First-principles data

Crystal & Space group & System & Functional & Remark & Result \\
\hline
hexagonal CrNbSe₂ & P-6m2, #187 & under biaxial strain of +1% in the (10-10) plane & MACE-MPA-0 (machine-learned potential) & not the ground state & energy relative to the unstrained cell 2.747 meV/atom; mean in-plane stress, positive in tension 1.940 GPa \\
rhombohedral ordered In₀.₄Ga₀.₄Al₀.₂As & R3m, #160 & under biaxial strain of +2% in the (0001) plane & PET-MAD-S 1.6 (machine-learned potential) & - & energy relative to the unstrained cell 7.671 meV/atom; mean in-plane stress, positive in tension 2.449 GPa \\
RuO4 & P-43n & -2.4% biaxial strain in the (111) plane & r2SCAN+D3(BJ) & - & energy relative to the unstrained cell 2.820 meV/atom; mean in-plane stress, positive in tension -1.079 GPa \\
orthorhombic ordered Sn₀.₂₅Ge₀.₅Si₀.₂₅O₂ & Immm, #71 & uniaxial strain ∥ [001]: +1.5% & SevenNet-0 (machine-learned potential) & - & energy relative to the unstrained cell 2.202 meV/atom; uniaxial stress, positive in tension 4.605 GPa \\
orthorhombic ordered Ge₀.₂₅Si₀.₇₅ & Pmn2₁, #31 & under biaxial strain of -1.5% in the (001) plane & Tersoff (force field) & - & energy relative to the unstrained cell 4.382 meV/atom; mean in-plane stress, positive in tension -2.277 GPa \\
trigonal ordered Ge₀.₇₅Si₀.₂₅ & P3m1, #156 & uniaxial strain ∥ [1-100]: +2.4% & GFN1-xTB (tight binding) & - & energy relative to the unstrained cell 4.309 meV/atom; uniaxial stress, positive in tension 2.326 GPa \\
Hf4Al2CN & P-3m1 & -0.8% biaxial strain in the (0001) plane & PET-OMat-S (machine-learned potential) & - & energy relative to the unstrained cell 1.765 meV/atom; mean in-plane stress, positive in tension -2.223 GPa \\
orthorhombic Al₇Co₃Ti₆ & Pmm2, #25 & shear strain of +3.6% between the [100] and [010] directions & PET-OMat-S (machine-learned potential) & - & energy relative to the unstrained cell 6.059 meV/atom; shear stress 3.662 GPa \\
tetragonal lead titanate & - & uniaxial strain ∥ [100]: -1.5% & PET-OMAD-S (machine-learned potential) & - & energy relative to the unstrained cell 1.212 meV/atom; uniaxial stress, positive in tension -1.807 GPa \\
BCT-zinc oxide & - & uniaxial strain ∥ [001]: +2% & RPBE & - & energy relative to the unstrained cell 1.642 meV/atom; uniaxial stress, positive in tension 2.223 GPa \\
PdNi5Sn2 & Pmm2 & +4.5% shear strain between [100] and [010] & MACE-MPA-0 (machine-learned potential) & - & energy relative to the unstrained cell 5.124 meV/atom; shear stress 2.665 GPa \\
rhombohedral cesium manganese chloride & R-3m, #166 & uniaxial strain ∥ [1-100]: +3% & PET-OMat-S (machine-learned potential) & not the ground state & energy relative to the unstrained cell 1.977 meV/atom; uniaxial stress, positive in tension 0.705 GPa \\
orthorhombic ordered Sn₀.₂Si₀.₈C & Imm2, #44 & (001) biaxial strain, ε∥ = +1%, ε⊥ = 0 & MACE-MPA-0 (machine-learned potential) & - & energy relative to the unstrained cell 3.190 meV/atom; mean in-plane stress, positive in tension 4.334 GPa \\
tetragonal perovskite SRO & I4/mcm, #140 & under biaxial strain of +2.4% in the (001) plane & MACE-MPA-0 (machine-learned potential) & - & energy relative to the unstrained cell 7.410 meV/atom; mean in-plane stress, positive in tension 3.876 GPa \\
3C-SiC & F-43m & -0.5% uniaxial strain along [001] & MEAM (force field) & - & energy relative to the unstrained cell 0.256 meV/atom; uniaxial stress, positive in tension -1.580 GPa \\
rhombohedral TaSi₇C₈ & R3m, #160 & +2.4% strain along the [0001] axis, no transverse cell relaxation & PET-MAD-S 1.6 (machine-learned potential) & - & energy relative to the unstrained cell 9.094 meV/atom; uniaxial stress, positive in tension 11.07 GPa \\
wurtzite beryllium oxide & P6₃mc, #186 & under biaxial strain of +0.5% in the (0001) plane & Tersoff (force field) & - & energy relative to the unstrained cell 0.624 meV/atom; mean in-plane stress, positive in tension 2.676 GPa \\
rhombohedral ordered Hg₀.₈Zn₀.₂S & R3m, #160 & under biaxial strain of -0.8% in the (10-10) plane & DFT (PBE) & - & energy relative to the unstrained cell 0.783 meV/atom; mean in-plane stress, positive in tension -0.618 GPa \\
cubic sodium oxide & Fm-3m, #225 & (110) biaxial strain, ε∥ = +2.4%, ε⊥ = 0 & DFT (PBE) & - & energy relative to the unstrained cell 5.779 meV/atom; mean in-plane stress, positive in tension 2.410 GPa \\
Mg3ZnO4 & R3m & +1% biaxial strain in the (0001) plane & MACE-MPA-0 (machine-learned potential) & - & energy relative to the unstrained cell 2.128 meV/atom; mean in-plane stress, positive in tension 3.397 GPa \\
MgZnO2 & R3m & +1.2% biaxial strain in the (0001) plane & r2SCAN meta-GGA & - & energy relative to the unstrained cell 2.794 meV/atom; mean in-plane stress, positive in tension 3.125 GPa \\
trigonal Ga₆TeS₂Se₃ & P321, #150 & under biaxial strain of -3.6% in the (0001) plane & PET-OMat-S+D3(BJ) (machine-learned potential) & - & energy relative to the unstrained cell 24.47 meV/atom; mean in-plane stress, positive in tension -4.713 GPa \\
α-PbO2-type tin dioxide & Pbcn, #60 & uniaxial strain ∥ [100]: -2.25% & rigid-ion Morse (force field) & - & energy relative to the unstrained cell 3.394 meV/atom; uniaxial stress, positive in tension -3.995 GPa \\
Cu2CoAl & P-3m1 & -0.75% uniaxial strain along [0001] & EAM (force field) & - & energy relative to the unstrained cell 0.308 meV/atom; uniaxial stress, positive in tension -1.055 GPa \\